Simulation summary

## Cd3HgS2Se2 (R3m), In substituting for Hg, 1 in 4
rev-vdW-DF2 results
remark: doubtful: it includes the strain energy of another functional's geometry
energy of substitution: -0.61 eV

## Ga3Ir4V (C2/m, No. 12)
r2SCAN results
density of states N(E) averaged over approximately E_F ± 0.4 eV: 0.387 states/eV per atom
electron spin polarization in an energy window around E_F: 33.27 %
largest local magnetic moment (spin contribution): 0.273 Bohr magnetons

## Al3Ti4 (P6_3/m, No. 176)
PBEsol results
lowest zone-centre optic mode frequency (negative when imaginary): 151.2 1/cm

## InGeTe3 (P-31m), sheet, 1 layer
r2SCAN results
E_vac − E_VBM: 5.51 eV

## Au4GeZn (Fddd, No. 70), neutral point defect V_{Ge}, 36-atom simulation cell
optPBE-vdW results
density of states N(E) averaged over approximately E_F ± 0.4 eV: 0.360 states/eV per atom

## NbO6TaV2 (R3, No. 146), point defect Ti_{V} (site 1 of 2), substitution level 1/8
r2SCAN results
remark: doubtful
energy of substitution: -0.86 eV

## Sb2Sc3Te (P6_3/mmc, No. 194)
LDA results
density of states N(E) averaged over approximately E_F ± 0.4 eV: 0.417 states/eV per atom

## InNbS2, (11-20) slab, approx. thickness 8 Å, V instead of the outermost Nb
PBEsol results
avg. NN distance r_NN: 2.465 Å
vertical height h between the lowest and highest atoms: 6.795 Å
minimum distance d_min from a substitution site to any atom in the rest of the slab: 2.282 Å

## TaFePt2 (P4/mmm), Zn substituting for Fe, 1 in 8
r2SCAN results
density of states N(E) averaged over approximately E_F ± 0.4 eV: 0.652 states/eV per atom
electron spin polarization in an energy window around E_F: 9.11 %
M_tot per cell: 8.938 Bohr magnetons
largest local magnetic moment (spin contribution): 2.180 Bohr magnetons

## Fe2NiPt (I4/mmm, No. 139), (1 0 0)-oriented surface, 7.3 Å thick film
r²SCAN+rVV10 results
density of states N(E) averaged over approximately E_F ± 0.2 eV: 0.827 states/eV per atom
electron spin polarization in an energy window around E_F: -71.22 %
largest local magnetic moment (spin contribution): 3.340 Bohr magnetons

## GdZnSn2 (P4/nmm)
HSE06 results
calculated band gap E_g: 0.00 eV

## AuHfNi2Zr (Cmmm, No. 65)
PET-OMat-S (machine-learned potential) results
E_f: -0.59 eV/atom